First-principles data

With r²SCAN on HSE06 geometries, we obtain for Ti on Al's site next to interstitial H in wurtzite AlN (P63mc) (charge -2, spin 1, about Cs symmetry, nucleus: Al with 4 N at 1.82 to 1.91 Å, 3.07 Å from the atom with the most spin, mean of 2 alike) (remark: the isotropic part lacks core polarization) an isotropic hyperfine parameter a for ²⁷Al of 12.8 MHz and a ²⁷Al dipolar hyperfine coupling b (A∥ = a_iso + 2b) of 0.56 MHz.